compound  space group  case  functional  result
Sc2Ni2Sn  #65  (151) surface plane, NSP calculation  r2SCAN  WF 3.92 eV
Mg3Te2Se  #9  -  diffusion Monte Carlo on cohesion (with LDA's fixed nodes, against r²SCAN)  change in cohesive energy on going from DFT to diffusion QMC 0.03 eV per atom